{"compound": "diamond cubic Si", "space_group": "Fd-3m", "system": "Ir interstitial defect, charge 0, spin 1/2, about Cs symmetry, nucleus: Si with 4 Si at 2.33 to 2.37 Å, 2.33 Å from the atom with the most spin", "method": "HSE06", "remark": "the isotropic part lacks core polarization", "isotropic hyperfine constant a(²⁹Si) [MHz]": 9.89, "anisotropic part b of the silicon-29 hyperfine interaction (where A∥ = a + 2b) [MHz]": 0.50}